Calculated properties

According to r2SCAN, Ir$_{2}$GaGe$_{2}$ (P-4c2, tetragonal) has a formation energy of -0.28 eV/atom.

According to r2SCAN, CsIr$_{2}$B$_{2}$ (I4/mmm, tetragonal) has a volume of 20.7 Å³/atom.

According to r²SCAN+rVV10, the (001) facet of Sc(TeO$_{3}$)(OH) (P2$_{1}$/m, monoclinic) has a surface energy of 0.30 J/m2.

At the r²SCAN+rVV10 level, the (110) facet of VTc$_{2}$Ge (Fm-3m, cubic) shows a work function of 4.55 eV.

At the r2SCAN level, the (321) surface of Mg4Ir7As6 (Im-3m) shows a surface energy of 1.26 J/m2.

At the r²SCAN+rVV10 level, Cs$_{2}$Li$_{4}$SrGe$_{24}$P$_{24}$ (P4/m, tetragonal) shows a volume of 23.1 Å³/atom.

At the r²SCAN+rVV10 level, CsK$_{3}$MgBr$_{6}$ (R-3c, rhombohedral) shows a theoretical band gap of 4.63 eV.

At the HSE06 level, HfSiS$_{4}$ (C2/m, monoclinic) shows a theoretical least direct gap of 2.30 eV and a theoretical band gap with spin-orbit coupling of 2.26 eV.

According to r2SCAN, the (113) facet of Hf$_{3}$GaSi$_{2}$ (Cmcm, orthorhombic) has a surface energy of 1.71 J/m2.

At the r²SCAN+rVV10 level, PbH$_{6}$C$_{2}$P$_{2}$O$_{6}$ (P6$_{3}$, hexagonal) shows a barrier to sliding of 0.08 meV/Å² and a barrier to sliding, at the harder gap if there are two of 0.08 meV/Å².

According to r2SCAN, Mn$_{3}$Fe$_{3}$SiBP (P-6, hexagonal) has a density of 6.72 g/cm³, an energy above competing phases of 26 meV/atom, a cohesive energy of 4.60 eV/atom and a states at Fermi level of 0.43 per eV per atom.

At the HSE06 level, KIr(SO$_{4}$)$_{2}$ (C2/m, monoclinic) shows a theoretical least direct gap of 3.78 eV, a theoretical band gap with spin-orbit coupling of 3.76 eV, a density of 4.21 g/cm³ and an energy above competing phases of -27 meV/atom.

According to PBEsol, CeCoGa (C2/m, monoclinic) has a magnetic moment of 0.00 μB/atom.

At the a learned potential (on structures that it relaxed and DFT didn't) level, two-layer pseudowollastonite (CaSiO$_{3}$) (C2/c, monoclinic) (ion: H, by: interstitial, directions: 1) shows a migration barrier for interstitial H along the easiest path, by a learned potential of 0.27 eV.

At the r2SCAN level, Al$_{3}$UMo$_{4}$O$_{20}$ (P-1, triclinic) shows a formation energy of -2.44 eV/atom.

At the HSE06+D3 level, Cu$_{3}$BSe$_{3}$ (Pnma, orthorhombic) shows a theoretical band gap of 0.66 eV.

According to r2SCAN, Li$_{2}$Be$_{2}$O$_{3}$ (Cmc2$_{1}$, orthorhombic) has a volume of 7.3 Å³/atom.

According to r2SCAN, Co$_{7}$Al$_{4}$Te$_{2}$ (P4mm, tetragonal) has a formation energy of -0.25 eV/atom.

At the r2SCAN level, Cu2GaAlS4 (I-4) shows a formation energy of -0.84 eV/atom.

At the r2SCAN level, MgSO$_{4}$ (I4$_{1}$/amd, tetragonal) shows a shear modulus of 50 GPa and a Young's modulus of 129 GPa.

According to r²SCAN+rVV10, the (100) facet of TaSeS (Pnma, orthorhombic) has a work function of 5.80 eV.

According to r²SCAN+rVV10, InGaS3 (P3c1) has a volume of 22.8 Å³/atom.

At the r2SCAN level, the (01-18) facet of AgTaO$_{3}$ (R-3c, rhombohedral) shows a surface energy of 1.00 J/m2.

According to r2SCAN, the (102) surface of LaZnSnO (P4/nmm) has an adsorption energy of whole NH3 in r2SCAN of -0.77 eV.

At the r2SCAN level, Na$_{4}$Al$_{3}$Ge$_{3}$O$_{12}$(NO$_{2}$) (Cc, monoclinic) (spin polarization neglected) shows a density of 2.78 g/cm³ and a cohesive energy of 5.05 eV/atom.

According to r2SCAN, Mn$_{2}$AlSiAs$_{4}$ (I-4, tetragonal) has a volume of 23.0 Å³/atom.

According to r²SCAN+U, CuMg20MnO24 (P2/m) has a formation energy of -2.80 eV/atom.

According to r2SCAN, the point defect H$_{\mathrm{i}}$ in Tm$_{3}$B$_{5}$O$_{12}$ (Pmna, orthorhombic) (remark: 4f moments left out) has a binding energy of one added H atom of -2.93 eV, a volume that one added H atom takes up of 1.7 Å³ and a change of the cell's net moment with one H atom added of 1 μB.

At the HSEsol level, CuMg$_{30}$BSe$_{32}$ (Cm, monoclinic) shows a magnetic moment of 0.00 μB/atom.

At the r2SCAN level, Ba$_{3}$Y$_{2}$Hf$_{2}$Si$_{16}$N$_{28}$ (P3m1, trigonal) shows a volume of 11.8 Å³/atom.

According to r2SCAN, BeSiN$_{2}$ (P-4m2, tetragonal) has a shear modulus of 194 GPa and a Young's modulus of 461 GPa.

At the r2SCAN level, the (316) facet of TiW$_{2}$MnFe$_{5}$Al$_{3}$ (I-4m2, tetragonal) (spin polarization neglected) (remark: may be polar) shows a surface energy of 3.69 J/m2.